{"compound": "α-cristobalite SiO2(101) with an F coverage of 4.9 nm⁻²", "system": "ligand transfer F* + BBr3 → Br* + BFBr2, which hands Br to a top Si atom (originally bonded to 3 O and 1 F), surface area of 1.63 nm² per cell", "method": "rev-vdW-DF2//r²SCAN+rVV10", "remark": "r2SCAN+rVV10 missed its lab check on barriers", "activation barrier (from the adsorbed state) [eV]": 1.36, "transition-state energy (relative to the separated reactants) [eV]": 1.07, "reverse barrier (from the adsorbed products) [eV]": 1.44, "overall barrier (largest rise from any state to a later one, desorption included) [eV]": 1.36}
{"compound": "silicon (100)-(2×1) with a single hydrogen on each dimer atom", "system": "etch step (*Si)2(*SiH)SiH + H2(g) → (*Si)2SiH2 + *SiH2 (H2 breaking the Si-Si dimer bond), surface area of 1.18 nm² per cell", "method": "r²SCAN+rVV10", "remark": "this method missed its lab check on barriers", "activation barrier (from the adsorbed state) [eV]": 2.53, "transition-state energy (relative to the separated reactants) [eV]": 2.50, "reverse barrier [eV]": 2.71, "overall barrier (largest rise from any state to a later one) [eV]": 2.53}